| crystal | space group | functional | formation energy per atom [eV/atom] |
|---|---|---|---|
| La2NAs | #123 | r²SCAN | -1.33 |